compound, case, functional, remark, result
In_6 on Si(100)-(2×1) fully terminated by H at one H per dimer atom, "lowest-energy structure found, unreacted with the surface", DFT-PBEsol, "the same calculation in r2SCAN+rVV10 missed its lab check; a larger cell may hold a lower, longer shape; rests on an intact structure that is metastable against reacting with the surface; a cluster came too near its periodic image; the flat form isn't level", energy gain per atom on clustering of isolated adatoms (positive if clustering is favourable) 0.47 eV; energy to remove one atom from the cluster as an isolated adatom 1.16 eV; energy released per atom on forming the adsorbed cluster from free gas-phase atoms (positive if exothermic) 1.92 eV; ΔE of fission into supported clusters of size 4 and 2 1.44 eV; ΔE of fission into supported clusters of size 3 and 3 1.46 eV
a 6-atom Mo cluster on graphene, "lowest form found, unreacted with the surface", DFT-PBEsol, the same calculation in r2SCAN+rVV10 missed its lab check, energy gain per atom on clustering of isolated adatoms (positive if clustering is favourable) 3.82 eV; energy per atom relative to the bulk metal 2.90 eV; energy released per atom on forming the adsorbed cluster from free gas-phase atoms (positive if exothermic) 4.22 eV; ΔE of fission into supported clusters of size 4 and 2 5.14 eV; ΔE of fission into supported clusters of size 3 and 3 5.66 eV
a 5-atom Rh cluster on monolayer MoS2, "lowest form found, unreacted with the surface", rev-vdW-DF2, the same calculation in r2SCAN+rVV10 missed its lab check, energy gain per atom on clustering of isolated adatoms (positive if clustering is favourable) 0.74 eV; energy to remove one atom from the cluster as an isolated adatom 0.93 eV; energy per atom relative to the bulk metal 2.10 eV; energy released per atom on forming the adsorbed cluster from free gas-phase atoms (positive if exothermic) 4.01 eV
a 6-atom Co cluster on bare GaN(10-10), "lowest form found, unreacted with the surface", DFT-PBEsol, the same calculation in r2SCAN+rVV10 missed its lab check; the flat form isn't level, energy gain per atom on clustering of isolated adatoms (positive if clustering is favourable) 1.42 eV; energy to remove one atom from the cluster as an isolated adatom 1.66 eV; energy per atom relative to the bulk metal 1.56 eV; energy released per atom on forming the adsorbed cluster from free gas-phase atoms (positive if exothermic) 4.26 eV; ΔE of fission into supported clusters of size 4 and 2 1.37 eV; ΔE of fission into supported clusters of size 3 and 3 1.28 eV
a 2-atom Sb cluster on Cu(111), "lowest form found, unreacted with the surface", RPBE, the same calculation in r2SCAN+rVV10 missed its lab check, energy gain per atom on clustering of isolated adatoms (positive if clustering is favourable) 0.13 eV; energy to remove one atom from the cluster as an isolated adatom 0.27 eV; energy released per atom on forming the adsorbed cluster from free gas-phase atoms (positive if exothermic) 2.73 eV
Ta2/Co(0001), "lowest-energy structure found, unreacted with the surface", r2SCAN+rVV10, this method missed its lab check, energy gain per atom on clustering of isolated adatoms (positive if clustering is favourable) -0.04 eV; energy to remove one atom from the cluster as an isolated adatom -0.07 eV; energy per atom relative to the bulk metal 1.77 eV; energy released per atom on forming the adsorbed cluster from free gas-phase atoms (positive if exothermic) 6.53 eV
"3-atom Rh cluster on chlorinated monoclinic HfO2(-111), with 2.3 terminal Cl and 6.9 bridging Cl per nm²", "best structure found, including reacted configurations", DFT-PBEsol, "the same calculation in r2SCAN+rVV10 missed its lab check; may include a change of the surface itself; an atom lies within the surface; it reacts with the surface, and a lower structure may well be missing", energy gain per atom on clustering of isolated adatoms (positive if clustering is favourable) 0.88 eV
Ag_3 cluster on monolayer WSe2, "lowest-energy structure found, unreacted with the surface", DFT-PBEsol, the same calculation in r2SCAN+rVV10 missed its lab check, energy gain per atom on clustering of isolated adatoms (positive if clustering is favourable) 0.77 eV; energy to remove one atom from the cluster as an isolated adatom 1.11 eV; energy per atom relative to the bulk metal 1.62 eV; energy released per atom on forming the adsorbed cluster from free gas-phase atoms (positive if exothermic) 1.47 eV
supported Cu_4 cluster on bare TaC(100), "lowest-energy structure found, unreacted with the surface", r2SCAN+rVV10, this method missed its lab check, energy gain per atom on clustering of isolated adatoms (positive if clustering is favourable) 0.77 eV; energy to remove one atom from the cluster as an isolated adatom 0.99 eV; energy per atom relative to the bulk metal 0.82 eV; energy released per atom on forming the adsorbed cluster from free gas-phase atoms (positive if exothermic) 3.32 eV; ΔE of fission into supported clusters of size 2 and 2 0.79 eV
Cu_5 cluster on monolayer WS2, "lowest-energy structure found, unreacted with the surface", DFT-PBEsol, the same calculation in r2SCAN+rVV10 missed its lab check, energy gain per atom on clustering of isolated adatoms (positive if clustering is favourable) 0.93 eV; energy to remove one atom from the cluster as an isolated adatom 1.42 eV; energy per atom relative to the bulk metal 1.63 eV; energy released per atom on forming the adsorbed cluster from free gas-phase atoms (positive if exothermic) 2.44 eV; ΔE of fission into supported clusters of size 3 and 2 1.88 eV
"Ti_2/(2×2)-O/Ru(0001) (θ_O = 0.25 ML, O at hcp sites)", "best structure found, including reacted configurations", DFT-PBEsol, "the same calculation in r2SCAN+rVV10 missed its lab check; it reacts with the surface, and a lower structure may well be missing", energy gain per atom on clustering of isolated adatoms (positive if clustering is favourable) 0.96 eV; energy per atom relative to the bulk metal -2.19 eV; energy released per atom on forming the adsorbed cluster from free gas-phase atoms (positive if exothermic) 8.01 eV
adsorbed Al4 cluster on the basal plane of monolayer 1T-PtSe2, "lowest-energy structure found, unreacted with the surface", r2SCAN+rVV10, this method missed its lab check; rests on an intact structure that is metastable against reacting with the surface; the flat form isn't level, energy gain per atom on clustering of isolated adatoms (positive if clustering is favourable) 0.47 eV; energy to remove one atom from the cluster as an isolated adatom 0.88 eV; energy per atom relative to the bulk metal 1.25 eV; energy released per atom on forming the adsorbed cluster from free gas-phase atoms (positive if exothermic) 2.48 eV; ΔE of fission into supported clusters of size 2 and 2 1.50 eV
"a 4-atom W cluster on hydroxylated α-Al2O3(0001), with 15.3 bridging OH per nm²", "lowest form found, unreacted with the surface", HSE06+D3(BJ)//r2SCAN+rVV10, the same calculation in r2SCAN+rVV10 missed its lab check; may include a change of the surface itself; rests on an intact structure that is metastable against reacting with the surface, energy gain per atom on clustering of isolated adatoms (positive if clustering is favourable) 2.85 eV; energy released per atom on forming the adsorbed cluster from free gas-phase atoms (positive if exothermic) 3.95 eV; ΔE of fission into supported clusters of size 2 and 2 4.91 eV
supported In_3 cluster on bare AlN(10-10), "lowest-energy structure found, unreacted with the surface", r2SCAN+rVV10, this method missed its lab check, energy gain per atom on clustering of isolated adatoms (positive if clustering is favourable) 0.27 eV; energy to remove one atom from the cluster as an isolated adatom 0.65 eV; energy released per atom on forming the adsorbed cluster from free gas-phase atoms (positive if exothermic) 2.47 eV
a 6-atom Ru cluster on Ag(111), "lowest form found, unreacted with the surface", RPBE, the same calculation in r2SCAN+rVV10 missed its lab check, energy gain per atom on clustering of isolated adatoms (positive if clustering is favourable) 2.09 eV; energy per atom relative to the bulk metal 1.93 eV; energy released per atom on forming the adsorbed cluster from free gas-phase atoms (positive if exothermic) 4.05 eV; ΔE of fission into supported clusters of size 4 and 2 3.42 eV; ΔE of fission into supported clusters of size 3 and 3 3.87 eV
adsorbed titanium cluster of 5 atoms on clean distorted cubic TaN(100), "lowest-energy structure found, unreacted with the surface", r2SCAN+rVV10, "this method missed its lab check; a larger cell may hold a lower, longer shape; rests on an intact structure that is metastable against reacting with the surface; the slab's magnetism may be an artefact; a soft, vacancy-free slab, unlike the real crystal", energy gain per atom on clustering of isolated adatoms (positive if clustering is favourable) 0.99 eV; energy to remove one atom from the cluster as an isolated adatom 1.09 eV; energy per atom relative to the bulk metal 0.43 eV; energy released per atom on forming the adsorbed cluster from free gas-phase atoms (positive if exothermic) 4.45 eV; ΔE of fission into supported clusters of size 3 and 2 1.90 eV
"Ir_4/SiO2(101) (α-cristobalite, 4.9 Si-CH3 nm⁻²)", "lowest-energy structure found, unreacted with the surface", r2SCAN+rVV10, this method missed its lab check; rests on an intact structure that is metastable against reacting with the surface, energy gain per atom on clustering of isolated adatoms (positive if clustering is favourable) 3.17 eV; energy to remove one atom from the cluster as an isolated adatom 4.51 eV; energy per atom relative to the bulk metal 3.78 eV; energy released per atom on forming the adsorbed cluster from free gas-phase atoms (positive if exothermic) 3.80 eV; ΔE of fission into supported clusters of size 2 and 2 4.68 eV
Ag2/Pt(111), "lowest-energy structure found, unreacted with the surface", DFT-PBEsol, the same calculation in r2SCAN+rVV10 missed its lab check, energy gain per atom on clustering of isolated adatoms (positive if clustering is favourable) 0.04 eV; energy to remove one atom from the cluster as an isolated adatom 0.08 eV; energy per atom relative to the bulk metal 0.16 eV; energy released per atom on forming the adsorbed cluster from free gas-phase atoms (positive if exothermic) 2.93 eV
a 5-atom Pd cluster on W(110), "lowest form found, unreacted with the surface", RPBE, the same calculation in r2SCAN+rVV10 missed its lab check, energy gain per atom on clustering of isolated adatoms (positive if clustering is favourable) 0.04 eV; energy to remove one atom from the cluster as an isolated adatom 0.08 eV; energy released per atom on forming the adsorbed cluster from free gas-phase atoms (positive if exothermic) 4.02 eV; ΔE of fission into supported clusters of size 3 and 2 0.13 eV
supported Pt_2 cluster on bare MgO(100), "lowest-energy structure found, unreacted with the surface", DFT-PBEsol, the same calculation in r2SCAN+rVV10 missed its lab check, energy gain per atom on clustering of isolated adatoms (positive if clustering is favourable) 0.44 eV; energy to remove one atom from the cluster as an isolated adatom 0.87 eV; energy per atom relative to the bulk metal 3.09 eV
"a 4-atom Au cluster on bare TiN(111), ending in Ti", "lowest form found, unreacted with the surface", r2SCAN+rVV10, this method missed its lab check; the slab's magnetism may be an artefact, energy gain per atom on clustering of isolated adatoms (positive if clustering is favourable) 0.11 eV; energy per atom relative to the bulk metal -0.83 eV; energy released per atom on forming the adsorbed cluster from free gas-phase atoms (positive if exothermic) 4.65 eV; ΔE of fission into supported clusters of size 2 and 2 0.22 eV
Mo_4 cluster on monolayer MoTe2, "lowest-energy structure found, unreacted with the surface", HSE06+D3(BJ)//r2SCAN+rVV10, the same calculation in r2SCAN+rVV10 missed its lab check; an atom lies within the surface; includes the cost of raising sunken adatoms to the surface; the program warned about an electronic state, energy gain per atom on clustering of isolated adatoms (positive if clustering is favourable) -1.01 eV
a 5-atom Ti cluster on monolayer 1T-HfS2, "lowest form found, unreacted with the surface", r2SCAN+rVV10, this method missed its lab check, energy gain per atom on clustering of isolated adatoms (positive if clustering is favourable) -0.20 eV; energy to remove one atom from the cluster as an isolated adatom 0.13 eV; energy per atom relative to the bulk metal 0.93 eV; energy released per atom on forming the adsorbed cluster from free gas-phase atoms (positive if exothermic) 3.94 eV; ΔE of fission into supported clusters of size 3 and 2 -0.45 eV
Ru3/Ta(110), "lowest-energy structure found, unreacted with the surface", r2SCAN+rVV10, this method missed its lab check, energy gain per atom on clustering of isolated adatoms (positive if clustering is favourable) -0.13 eV; energy to remove one atom from the cluster as an isolated adatom -0.14 eV; energy per atom relative to the bulk metal -0.10 eV; energy released per atom on forming the adsorbed cluster from free gas-phase atoms (positive if exothermic) 6.77 eV